Calculated properties

## Ti2BN (space group No. 63)
r2SCAN, Reuss's bound at 300 K results
bulk modulus (Reuss bound) at 300 K calculated with r²SCAN: 231 GPa

## Nb2GeB2 (space group P-6m2)
isotropic Eliashberg theory in r2SCAN results
isotropic Eliashberg Tc (r2SCAN): 0.4 K